Calculated properties

Crystal & Space group & Functional & Theoretical smallest direct gap [eV] \\
\hline
LiAcPb$_{2}$Se$_{4}$ & I4/mmm, No. 139 & HSE06 & 1.205 \\